Simulation summary

monoclinic Ga$_{2}$Si$_{2}$O$_{7}$ (space group C2/m)
functional: DFT (PBEsol)
heat of formation: -2.41 eV atom⁻¹

InGa3Se4 (space group Pm-3m)
functional: DFT (r2SCAN)
heat of formation: -0.42 eV atom⁻¹

monoclinic LaTiO$_{3}$ (space group C2/m)
functional: optB86b-vdW
remark: doubtful: it includes the strain energy of another functional's geometry
heat of formation: -3.43 eV atom⁻¹

tetragonal Ag$_{4}$Cu (space group P4/mmm)
functional: SevenNet-0 (machine-learned potential)
heat of formation: 0.04 eV atom⁻¹

orthorhombic HfTiZr$_{2}$Co$_{2}$Si$_{4}$ (space group C222)
functional: DFT (PBEsol)
remark: doubtful: it relaxed to a cell whose proportions differ from the given one's by over 8%
heat of formation: -0.59 eV atom⁻¹

monoclinic TaW$_{5}$ (space group C2/m)
functional: DFT (PBEsol)
heat of formation: -0.07 eV atom⁻¹

Sr2Ir3CuGa4 (space group P-4m2)
functional: AM05
remark: doubtful: it includes the strain energy of another functional's geometry
heat of formation: -0.43 eV atom⁻¹

monoclinic Ag$_{2}$Au$_{3}$In (space group C2)
functional: DFT (r2SCAN)
heat of formation: -0.12 eV atom⁻¹

cubic Zr$_{4}$Cu$_{4}$AlGa$_{3}$ (space group P$\bar{4}$3m)
functional: r²SCAN+SOC
heat of formation: -0.43 eV atom⁻¹

trigonal Mg$_{2}$VI$_{6}$ (space group P$\bar{3}$1m), 2D slab, 1 layer
functional: PET-OMat-S+D3(BJ) (machine-learned potential)
heat of formation: -1.09 eV atom⁻¹

rhombohedral Au$_{3}$Cu (space group R$\bar{3}$m)
functional: SevenNet-0 (machine-learned potential)
heat of formation: 0.00 eV atom⁻¹
measured: Au3Cu (phase not stated): formation enthalpy = -16.1 kJ/mol (298 K)

cubic Ba$_{4}$Sr$_{4}$Si$_{3}$Ge (space group P$\bar{4}$3m)
functional: PET-MAD-S 1.6 (machine-learned potential)
heat of formation: -0.50 eV atom⁻¹

orthorhombic VWMo$_{2}$Si$_{8}$ (space group Cmm2)
functional: DFT (PBEsol)
heat of formation: -0.55 eV atom⁻¹

monoclinic Ti$_{4}$InGa (space group C2/m)
functional: r²SCAN+SOC
heat of formation: -0.30 eV atom⁻¹

monoclinic Zr$_{2}$VS$_{4}$Te$_{2}$ (space group Cm)
functional: DFT (r2SCAN)
remark: doubtful: it includes the strain energy of another functional's geometry
heat of formation: -1.29 eV atom⁻¹

BaLaZn4 (space group P6/mmm)
functional: WC
remark: doubtful: it includes the strain energy of another functional's geometry
heat of formation: -0.19 eV atom⁻¹

SrNiH6 (space group R-3m)
functional: BEEF-vdW
remark: doubtful: it includes the strain energy of another functional's geometry
heat of formation: -0.16 eV atom⁻¹

hexagonal NbMo$_{3}$Co$_{3}$ (space group P$\bar{6}$m2)
functional: SOGGA
heat of formation: -0.09 eV atom⁻¹

rhombohedral CaBi$_{2}$S$_{4}$ (space group R$\bar{3}$m)
functional: DFT (r2SCAN)
remark: doubtful: it includes the strain energy of another functional's geometry
heat of formation: -0.98 eV atom⁻¹

hexagonal Ni$_{2}$AsSe$_{2}$ (space group P6$_{3}$/mmc)
functional: r²SCAN+D3(BJ)
heat of formation: -0.35 eV atom⁻¹

orthorhombic Ru$_{5}$PdGa$_{6}$ (space group Immm)
functional: PET-OMat-S (machine-learned potential)
heat of formation: -0.34 eV atom⁻¹

Ag4TeSe3S2 (space group Cm)
functional: hybrid DFT (HSE06)
remark: doubtful: it includes the strain energy of another functional's geometry
heat of formation: 0.01 eV atom⁻¹

orthorhombic Cd$_{2}$GeAs$_{4}$ (space group Pnma)
functional: r²SCAN+D3(BJ)
heat of formation: -0.13 eV atom⁻¹

orthorhombic Sc$_{2}$Ag$_{3}$Ga$_{2}$ (space group Cmmm)
functional: r²SCAN+D3(BJ)-ATM
remark: doubtful: it includes the strain energy of another functional's geometry
heat of formation: -0.36 eV atom⁻¹

chalcopyrite CuBSe$_{2}$
functional: DFT-LDA
heat of formation: -0.08 eV atom⁻¹

Sn4GeS4Se6 (space group Cm), sheet, 1 layer
functional: rVV10
heat of formation: -0.23 eV atom⁻¹

rhombohedral IrO$_{3}$ (space group R$\bar{3}$c)
functional: DFT (r2SCAN)
heat of formation: -0.61 eV atom⁻¹

orthorhombic Ti$_{6}$CrMn$_{3}$Ir$_{2}$ (space group Amm2)
functional: hybrid DFT (HSE06)
heat of formation: -0.26 eV atom⁻¹

monoclinic In$_{4}$Sn$_{5}$ (space group C2/m)
functional: DFT (r2SCAN)
heat of formation: 0.12 eV atom⁻¹

monoclinic Cd$_{2}$Zn$_{6}$Se$_{5}$STe$_{2}$ (space group Cm)
functional: PET-OMat-S (machine-learned potential)
heat of formation: -0.61 eV atom⁻¹

rhombohedral Ba$_{3}$Sc$_{4}$O$_{9}$ (space group R$\bar{3}$m)
functional: hybrid DFT (HSE06)
heat of formation: -3.37 eV atom⁻¹

trigonal Co$_{11}$Pd$_{3}$ (space group P3m1)
functional: WC
remark: doubtful: it includes the strain energy of another functional's geometry
heat of formation: 0.08 eV atom⁻¹